First-principles data

crystal & case & theory & remark & result \\
\hline
amorphous gallium zinc oxide with an atomic Ga:Zn ratio of 5:1 & nearest metal to an H on metal at an O vacancy holding two H (charge 0) & LAK ΔSCF on r2SCAN geometries & not checked against measurements; a learned potential made the glass; some sites include a lasting rearrangement of the glass & relative Ga 2p binding energy (Ga mean in the defect-free film set to zero), mean across the 6 sites with 4 O + 1 H coordination -0.23 eV \\
amorphous In-Ga oxide (In:Ga = 1:5) & Ga atom (with a share of the trapped electrons; neighbours O at 1.95, 1.97 and 2.00 Å; H at 1.77 Å; nearest metal Ga at 2.52 Å; 1.34 Å from the defect) at an O vacancy holding one H (charge -1; as H on metal; the missing O was bonded to 1 In and 2 Ga; nearest metals Ga at 1.3 Å, Ga at 2.0 Å, In at 2.2 Å, Ga at 3.5 Å and Ga at 3.6 Å) & r2SCAN ΔSCF & not checked against measurements; a learned potential made the glass; metals trap two of the electrons, and in HSE06 such forms are almost never as stable as charge +1; without the cell's charged background, about 0.2 eV higher per unit of positive charge & Ga 2p core-level shift (CLS) from the mean Ga binding energy in the pristine film -0.75 eV \\